Q: What does DFT-LDA give for KTlInTaSe4 (I222)?
A: The CBM effective mass is 0.91 m0.

Task: estimate the GGA-PBEsol result for tetragonal Sr3Sc2Li2O5Se2 (I4/mmm).
Answer: CBM effective mass 0.45 m0

Task: estimate the TASK result for tetragonal Mg2AgAlS4 (I-42m).
Answer: CBM effective mass 0.35 m0

Q: What does GGA-PBEsol give for tetragonal CaMgSe2 (P4/mmm)?
A: The CBM effective mass is 0.28 m0.

Task: estimate the PBEsol+D3 result for SrGaAlSe4 (P4/nbm).
Answer: CBM effective mass 0.29 m0

Q: What does r2SCAN meta-GGA give for monoclinic BaSrZnTeO6 (Cm)?
A: The CBM effective mass is 0.28 m0.

Q: What does DFT-LDA give for Be3CdS3Se (R3m)?
A: The CBM effective mass is 0.38 m0.

Task: estimate the rVV10 result for monoclinic La3Tl3SeS2Te3 (Cm).
Answer: CBM effective mass 0.94 m0